Within HSE06, ordered Ge1.5Si1.5N4 (space group Imm2) is found to have a calculated VBM–CBM gap of 3.3 eV. VNb5N6 (space group P-6) was studied in PBEsol, where its calculated VBM–CBM gap equals 0.0 eV. A (110)-oriented film of AlCo (roughly 8 Å in thickness, outermost Al sites occupied by Ge) was studied in PBE, where its calculated VBM–CBM gap equals 0.0 eV. ScZr2N3 (space group Immm) was studied in PBE, where its calculated VBM–CBM gap equals 0.0 eV.